We ran RPBE on rescaled r2SCAN geometries on an unsupported (111) film with a thickness of 0.22 nm, made of Ir (#225) (1 atomic layer) (remark: the relaxation wasn't fully converged) and found that its DOS at E_F is 2.26 states/(eV atom).
We ran r2SCAN+rVV10 on the reaction SiH3* + H* → SiH2* + H2(g) (elimination from an adsorbed fragment; the group's H leaves with the other site's H) at two bonded surface atoms (Si-SiH3 and Si-H) on otherwise hydrogen-terminated Si(110) surface (1.25 nm² cell) (remark: not checked against measurements; the path's product lies well above the lowest) and found that its barrier for the back reaction of the adsorbed products is 0.20 eV.
When the reaction MoOCl4 → MoOCl3* + Cl* at a full inhibitor layer of pyridine (bound by pyridine → C5H4N* + ½ H2; 4.5 per nm²), less one molecule per cell, on clean TiN (100) facet (1.78 nm² cell, gas at 10 Pa) is calculated with transition-state theory on optB88-vdW//r2SCAN+rVV10 (remark: not checked against measurements; no saddle was found; the product can fall back, so it assumes a further step that takes 1 s; the products lie above the transition state; with estimated vibrations), the log10(r_net / s⁻¹) per site at 250 °C, competing reactions neglected is -3.5, the log10(r_net / s⁻¹) per site at 400 °C, competing reactions neglected is -2.7 and the log10(r_net / s⁻¹) per site at 550 °C, competing reactions neglected is -2.2.
When C on O's site in HfO2 (Pca21) (in its lowest form at each charge) is calculated with hybrid DFT (HSE06) (remark: the supercell may bias an open shell's anisotropy; not checked against measurements), the formation energy relative to the unstrained crystal at -1.5% hydrostatic volume strain, charge +1, Fermi energy at the valence band edge is 82 meV, the formation energy relative to the unstrained crystal at +1.5% hydrostatic volume strain, charge +1, Fermi energy at the valence band edge is -94 meV, the change in defect formation energy at -2% biaxial strain in the (001) plane for charge state +1, with the Fermi level at the VBM is 601 meV, the change in defect formation energy at +2% biaxial strain in the (001) plane for charge state +1, with the Fermi level at the VBM is -568 meV, the strain-induced shift in formation energy for charge state q = +1 with E_F at the valence band maximum, uniaxial stress along [100], ε = -1% is 136 meV and the strain-induced shift in formation energy for charge state q = +1 with E_F at the valence band maximum, uniaxial stress along [100], ε = +1% is -138 meV.
When a Ga atom (neighbours O at 1.82, 1.85, 1.89 and 1.90 Å; nearest metal In at 3.02 Å; 4.72 Å from the defect) at an O vacancy (charge +1; the missing O was bonded to 2 In and 1 Zn; nearest metals In at 2.1 Å, Zn at 2.5 Å, In at 2.5 Å, Ga at 3.1 Å and Ga at 3.6 Å) in low-density a-InGaZnO4 (ρ = 4.75 g/cm³) is calculated with DFT (r2SCAN) (remark: not checked against measurements; a learned potential made the glass; this method's Ga and In couplings were 30 to 70% too small in two measured radicals; the isotropic part lacks core polarization; this form is never the stable one in HSE06), the isotropic hyperfine coupling a_iso of gallium-69 is 57.6 MHz, the ⁶⁹Ga principal hyperfine coupling (smallest in magnitude) is 55.3 MHz, the ⁶⁹Ga HFC tensor principal value of intermediate magnitude is 55.9 MHz and the largest-magnitude ⁶⁹Ga A-tensor principal component is 61.5 MHz.
We ran LAK on r2SCAN geometries on an O atom (bonded to 4 Zn; 3.17 Å from the defect) at an O vacancy holding one H (charge +1; as H on metal; the missing O was bonded to 1 In, 1 Ga and 2 Zn; nearest metals Ga at 1.9 Å, Zn at 2.0 Å, Zn at 2.4 Å, In at 2.8 Å and Zn at 3.6 Å) in amorphous In-Ga-Zn oxide (In:Ga:Zn = 1:3:6) (remark: such values missed their lab check; a learned potential made the glass) and found that its C_Q (e²qQ/h) of ¹⁷O is 1.44 MHz.
When an adsorption layer of CO on the (10-11) facet of epsilon-phase TaN with nitrogen termination (1.12 nm² cell) is calculated with r2SCAN+rVV10//rev-vdW-DF2 (remark: not checked against measurements; the surface itself rearranges; at best metastable in rev-vdW-DF2; a forced packing, past saturation), the average adsorption energy per adsorbate at a coverage of 15.2 nm⁻² (negative if bound) is -0.59 eV.
We ran HSE06 + Boltzmann transport with a constant mean free path on HfRuSi (P-62m) (r2SCAN structure) (remark: the same calculation in r2SCAN missed its lab check; so anisotropic that a polycrystal's value can lie far from the mean) and found that its ordinary low-field Hall coefficient R_H for B ∥ a at 295 K (negative for electrons) is -4.15 ×10⁻¹⁰ m³/C, its 295 K low-field ordinary Hall coefficient (B along c, electrons negative, holes positive) is -10.3 ×10⁻¹⁰ m³/C and its ordinary R_H at 295 K (low-field limit, directional average, negative if electron-like) is -6.20 ×10⁻¹⁰ m³/C.
We ran one-shot HSE06 on r2SCAN+rVV10 orbitals and geometries on a Pca2_1 ZrO2 (001) slab in vacuum (4 cation layers) (polar axis c, with 2 H2O taken up on each face and 1 × (H⁺ taken off on the positive face and H⁺ added on the negative face) per 27 Å² cell) (remark: not checked against measurements; sensitive to the arrangement of H; the k-mesh can miss a band edge) and found that its ionization energy I at the face with positive polarization charge is 6.82 eV, its IE of the P⁻ face is 6.42 eV, its electron affinity (positive polarization face) is 1.17 eV, its electron affinity χ of the negatively poled surface is 0.77 eV and its calculated electronic band gap (counting any surface states) is 5.7 eV.
We ran rev-vdW-DF2 on the band of the symmetric N-H stretch of weakly hydrogen-bonded NH2 bonded to Si (one mode per cell) at the reacting site after the step N-H* + SiMe2(NMe2)2 → N-SiMe(NMe2)2* + CH4 on β-Si3N4(0001) covered with NH2 (6.0 nm⁻²) and NH (6.0 nm⁻²) (1.5 nm² cell) (remark: such values missed their lab check in r2SCAN+rVV10; the product may have lower forms) and found that its harmonic vibrational wavenumber ν̃ is 3354 cm-1.
When an O atom (bonded to 3 In and 1 Ga; 3.20 Å from the defect) at an O vacancy (charge 0; the missing O was bonded to 1 In and 2 Ga; nearest metals In at 1.7 Å, Ga at 1.8 Å, Ga at 2.5 Å, Ga at 3.3 Å and In at 3.4 Å) in amorphous indium-gallium oxide (2:1 In:Ga) is calculated with DFT (r2SCAN) (remark: not checked against measurements; a learned potential made the glass; includes a lasting rearrangement of the glass; with the core hole its sign may differ), the O 1s binding energy shift without final-state effects, relative to the O average in the defect-free film is 0.30 eV and the initial-state O 1s core-level binding energy shift relative to the same atom in the defect-free structure is -0.16 eV.
When wurtzite-type Al0.67Sc0.33N with calcium substituted on 4.17% and silicon on 4.17% of the cation sites (stress-free, one quasi-random Al28Sc16Si2Ca2N48 cell) is calculated with DFT (LDA) (remark: the same calculation in r2SCAN+rVV10 missed its lab check), the square of the thickness-mode electromechanical coupling factor k_t is 23.3 %.
When the reaction Mo(Cp)* → Mo(cyclo[CCHCHCHCH])* + H* on Si-terminated Mo3Si(110) is calculated with r2SCAN+rVV10//rev-vdW-DF2 (remark: this method puts whole depositions too far uphill), the reaction energy relative to isolated adsorbed species, without coadsorbate interactions is 0.53 eV.
When O diffusion along the coincidence interface of Mo(110) with Ti-terminated TiN(111) (matched at 14:13 surface cells, rotated by 0.8°, TiN strained by 0.2% and -2.7%) is calculated with DFT (r2SCAN) (remark: this method missed its lab check; an idealized interface), the energy of substitutional O relative to the lowest-energy O configuration there is 2.29 eV and the energy of O in the interstitial position above its ground-state configuration there is 0.00 eV.
When a substitutional nitrogen impurity (N_O) in amorphous Ga2O3 (mean over sites) is calculated with hybrid DFT (HSE06) (remark: a learned potential made the glass; not checked against measurements, and a related check on crystals missed; the RPA puts such levels lower in energy), the trap depth E_c − E_t (+/−) is 1.57 eV.
When As-site F in B3 AlAs (charge +2, F relaxed off the site, no free-carrier scattering, 1e20 defects/cm³) is calculated with PBEsol (partly with r2SCAN force constants) + T-matrix and Boltzmann transport (remark: the same calculation in r2SCAN missed its lab check on dopants that give free carriers; the defect's scattering is probably a little low), the phonon thermal conductivity at 300 K with mean free paths limited to 20 nm by boundary scattering is 4.97 W m⁻¹ K⁻¹, the phonon thermal conductivity at 300 K with mean free paths limited to 100 nm by boundary scattering is 8.57 W m⁻¹ K⁻¹ and the phonon thermal conductivity at 300 K with mean free paths limited to 1000 nm by boundary scattering is 13.8 W m⁻¹ K⁻¹.
When Sc-site Si in cubic Sc2O3 (#206) (on the 24d site with 6 O neighbours at a mean 2.12 Å) is calculated with r2SCAN with HSE06 band edges (remark: the host's gap may be too narrow; this method missed its lab check), the trap level E_t − E_v (+/−) is 4.95 eV and the trap depth E_c − E_t (+/−) is 0.75 eV.
When YMgAg (#189) (r2SCAN structure) is calculated with r2SCAN + SOC, the Fermi velocity averaged over the Fermi surface is 4.46 ×10⁵ m/s.
When the gas-phase reaction Co(CO)2(NO)(SMe2) → Co(CO)(NO)(SMe2) + CO is calculated with ωB97M-V//PBE0-D3(BJ) (remark: this method missed its lab check; the functionals disagree widely; spin-contaminated), the bond dissociation enthalpy at 298 K is 107.3 kJ mol⁻¹, the ΔG_r at 298 K and 1 bar is 60 kJ mol⁻¹, the ΔG_r at 500 K and 1 bar is 27 kJ mol⁻¹ and the ΔG_r at 700 K and 1 bar is -5 kJ mol⁻¹.
When AlH2(acac)* on Al–Ir-terminated IrAl(110) (acac: acetylacetonate) is calculated with RPBE//rev-vdW-DF2 (remark: the same calculation in rev-vdW-DF2 missed its lab check; a bond is so stretched that an adsorbate may be little more than its pieces), the adsorption energy (negative values indicate binding) is -2.80 eV and the formation energy taking Al(s), CH4(g), H2O(g) and H2(g) as the reference states is 2.38 eV.
When adsorbed MoO2(C2H5)Br on Mo(110) is calculated with r2SCAN+rVV10//rev-vdW-DF2 (remark: the same calculation in rev-vdW-DF2 missed its lab check), the formation energy E_f with respect to solid molybdenum and gaseous HBr, CH4, H2O and H2 is -3.58 eV.
When Hf0.5Zr0.5O2:(Sc,P) in the polar Pca2₁ phase, on 3.12% and 3.12% of cation sites respectively (stress-free, one quasi-random Hf15Zr15ScPO64 cell, single domain, axis 1 the long one and 3 along the polarization as counted from fluorite) is calculated with DFT (r2SCAN) (remark: not checked against measurements), the piezoelectric strain coefficient d33 is -1.3 pm/V, the piezoelectric strain coefficient d31 is -4.9 pm/V, the piezoelectric strain coefficient d32 is -2.4 pm/V, the piezoelectric strain coefficient d15 is -3.7 pm/V, the piezoelectric strain coefficient d24 is 7.5 pm/V and the clamped-film piezoelectric coefficient d33,f along c is -3.50 pm/V.
When ScCl (#166) is calculated with rev-vdW-DF2 (remark: not checked against measurements; open d shells are described poorly without a U), the G_f at 200 °C vs. solid Sc and Cl2 gas at 1 bar (harmonic) is -1.372 eV atom⁻¹, the G_f at 300 °C vs. solid Sc and Cl2 gas at 1 bar (harmonic) is -1.333 eV atom⁻¹ and the G_f at 400 °C vs. solid Sc and Cl2 gas at 1 bar (harmonic) is -1.294 eV atom⁻¹.
We ran B2GP-PLYP-D3(BJ)//ωB97X-D3(BJ) on the gas-phase dissociation MgH(OEt) → MgH + OEt (remark: not checked against measurements; a structure keeps a stray imaginary mode) and found that its bond dissociation energy D_0 is 4.17 eV.
We ran r2SCAN ΔSCF on r2SCAN+rVV10 geometries on a C atom (bonded to H and 2 O) of intact adsorbed HCOOH on Ru(0001), with a quarter layer of O in hcp hollows (2×2) (coverage 0.99 per nm²) and found that its binding energy of the C 1s photoemission line (zero at the Fermi level, calibrated using one measured line) is 287.50 eV.
We ran DFT (r2SCAN) on Nb-site C in ferroelectric LiNbO3 (#161) and found that its distance between C and its nearest neighbor O in the +3 charge state is 1.26 Å, its distance of the C atom from the lattice site, charge +3 is 1.17 Å, its distance between C and its nearest neighbor O in the -1 charge state is 1.30 Å and its distance of the C atom from the lattice site, charge -1 is 1.00 Å.
We ran ωB97M-V//ωB97X-D3(BJ) on the gas-phase dissociative ionization e⁻ + CF2=C=CF2 → C3F3⁺ + F + 2 e⁻ (parent molecule: tetrafluoroallene) and found that its 0 K thermochemical limit for the reaction is 13.15 eV.
When HCOOH adsorbed on amorphous SiO2 with 4.1 F per nm² (coverage 0.69 per nm², intact) is calculated with r2SCAN+rVV10 (remark: one small patch, and a learned potential made the glass; the surface is metastable, as it has a lower form), the r_min(H···O), hydrogen bond O–H···O with adsorbate as H donor is 2.02 Å, the largest adsorption-induced change in C-O bond length is -0.013 Å, the largest adsorption-induced change in O-H bond length is 0.008 Å and the largest adsorption-induced change in C-H bond length is 0.000 Å.
We ran ωB97X-D3(BJ) on gaseous RhCp⁻ (quartet, anion of: (cyclopentadienyl)rhodium) and found that its centre-to-ligand Rh–C distance is 2.313 Å.
We ran scalar-relativistic LDA on a pair of neutral K and Tc atoms in vacuum (lowest electronic state found, relative to the separate atoms) (remark: not checked against measurements) and found that its interatomic potential at 1.2 Å is 47.11 eV, its interatomic potential at 1.3 Å is 30.69 eV, its interatomic potential at 1.4 Å is 19.60 eV, its interatomic potential at 1.5 Å is 12.02 eV, its interatomic potential at 1.6 Å is 7.020 eV and its interatomic potential at 1.8 Å is 1.946 eV.
We ran PBEsol + Boltzmann transport with electron-phonon scattering on Mg2Rh (I4/mmm) (remark: the same calculation in r2SCAN missed its lab check) and found that its electrical resistivity due to phonon scattering at 295 K, current along a is 6.86 μΩ cm, its phonon-limited electrical resistivity along c at 295 K is 5.07 μΩ cm, its 295 K lattice-scattering resistivity ρ_ph (harmonic mean over the three principal axes) is 6.14 μΩ cm and its electron mean free path at 295 K, ρλ/ρ_ph is 21.2 nm.
We ran PBEsol + non-self-consistent spin-orbit coupling on rescaled r2SCAN geometries on an unsupported (112) film with a thickness of 1.09 nm, made of NbP (#109) (10 atomic layers, unlike faces with the top one Nb-terminated, 300 K, current along [11-1]) (remark: not checked against measurements; functionals differ widely on its moments) and found that its G_ball/W is 2.33 G₀/nm, its ballistic electrical conductance divided by cross-section area is 0.166 ×10¹⁵ S/m², its ballistic conductance per area normalized to the bulk value is 4.72 and its CRTA conductivity divided by the bulk value at identical τ is 2.75.